Calculated properties

- BaSb2Te4 (Pnma), (111) surface: r2SCAN+rVV10 E_surf 0.4 J/m²
- Al₃O₄(OH) (Cc, no. 9): DD-r2SCANH bandgap difference (lowest direct − fundamental, DD-r2SCANH) 0.00 eV
- SrNi₄O₈(01-15) surface (R-3m, no. 166): r2SCAN+U E_surf 0.9 J/m²
- Os₂Ir₃Pd₂(0001) surface (R-3m, no. 166): r2SCAN E_surf 1.5 J/m²
- NaLi₃GeO₄ (I4₁/a, no. 88): r2SCAN ρ 3.11 g cm⁻³, energy above the lowest-energy combination of other phases -5 meV atom⁻¹, E_coh 4.42 eV atom⁻¹
- BeF₂ (Cm, no. 8): HSE06 calculated min. direct gap 10.39 eV
- K₂MoTeF₁₂ (P1, no. 1): HSE06 calculated energy gap 3.0 eV
- Zr₂MoO₆ (P-1, no. 2): r2SCAN+U (remark: the magnetic order is undecided) total magnetic moment per atom 0.2 μB/atom
- Li3SrAlO4 (P-1): r2SCAN+U ΔSCF, scaled to measurement estimated energy of the first Ce³⁺ 4f–5d absorption band 2.89 eV
- MgPdSe2 (P42/mmc), (101) surface: r2SCAN ionization potential 5.5 eV
- AlSbO₄ (P-42₁m, no. 113): HSE06 calculated min. direct gap 3.72 eV
- Zr₂Te₅ (Pmma, no. 51): r2SCAN+rVV10 formation energy -0.8 eV atom⁻¹
- CdZn₂Se₃ (Cc, no. 9): r2SCAN+rVV10 ρ 5.47 g cm⁻³, energy above the lowest-energy combination of other phases 6 meV atom⁻¹, E_coh 2.91 eV atom⁻¹
- Sr₁₀Sb₂Te₇ (Cmcm, no. 63): r2SCAN+rVV10 compression modulus 33 GPa
- MgHfGe3O9 (R-3): r2SCAN V/N 10 Å³/atom
- Al₄Ge₃O₁₂ (C2/m, no. 12): r2SCAN compression modulus 208 GPa
- Cs2NiAs2 (Cmcm): HSE06 calculated energy gap 1.6 eV
- Ba₂Fe₂O₅ (Imma, no. 74): r2SCAN+U formation energy -2.3 eV atom⁻¹
- SrAu2O2 (I41/amd): r2SCAN total magnetic moment per atom 0.0 μB/atom
- BaGd12Cu3O23F (P1), (10-1) surface: r2SCAN E_surf 1.0 J/m²
- Ba₃V₆O₁₇(O₂) (P1, no. 1): r2SCAN Young's modulus E 64 GPa
- Rb₆V₂O₇(O₂) (P2₁, no. 4): HSE06 calculated min. direct gap 4.94 eV, calculated energy gap including spin-orbit interaction 4.91 eV
- LaTiGe (P4/nmm, no. 129): r2SCAN V/N 24 Å³/atom
- Ge₄V₄Re₂O₂₅ (P-1, no. 2): HSE06 calculated energy gap 5.1 eV
- SnGe₃(SeO₃)₈ (P2₁/c, no. 14): r2SCAN+rVV10 V/N 13 Å³/atom
- BaSn₂TeSe₂ (P-3m1, no. 164): DD-r2SCANH with spin-orbit coupling bandgap difference (lowest direct − fundamental, DD-r2SCANH) 0.00 eV
- TlYSe₂(100) surface (Fd-3m, no. 227): r2SCAN+rVV10 electron affinity E_ea calculated with a semilocal XC functional 3.02 eV, semilocal ionisation potential IP = E_vac − E_V 4.22 eV
- Li₂PtSn(110) surface (F-43m, no. 216): r2SCAN E_vac − E_F 4.0 eV
- CsErO₂ (P6₃/mmc, no. 194): the study of doping limits (r2SCAN, against HSE06's band edges) p-type Fermi level limit above E_v 0.36 eV, n-type doping limit (E_CBM − E_F) 1.06 eV
- CrVO4-type GaPO₄(112) surface: r2SCAN ionization potential 8.2 eV
- Ru4TeSe7 (P21): r2SCAN+rVV10 V/N 18 Å³/atom
- AgCu2VTe4 (P-42m), neutral Cu vacancy: r2SCAN total magnetic moment change ΔM upon vacancy formation 0.00 μB